First-principles data

oxidation of the Si–Ge bond in SiH(OH)₂-GeH₃ (a cluster model of SiGe) by aqueous H₂O₂ in the presence of HF, 3 further explicit waters, etchant at 1 mol/L, its parts already together, multistep oxidation
functional: ωB97M-V/C-PCM//B3LYP-D4
remark: this method missed its lab check
free energy of the pre-reaction complex with respect to the isolated reactants at 25 °C: 16.4 kJ/mol
Gibbs free energy of the first transition state (Si-O bond formation and H transfer) relative to the separated reactants at 25 °C: 65.3 kJ/mol
relative Gibbs energy of intermediate 1 (adduct, 25 °C, separated reactants = 0): 65.2 kJ/mol
Gibbs free energy of the second transition state (H transfer) relative to the separated reactants at 25 °C: 65.3 kJ/mol
relative free energy at 25 °C of the adduct formed as the second intermediate, with the sum of the isolated reactants set to zero: 45.4 kJ/mol
third-transition-state Gibbs energy measured from the separated reactants, for formation of the Ge-O bond, breaking of the Si-Ge and O-O bonds and transfer of H, 25 °C: 80.3 kJ/mol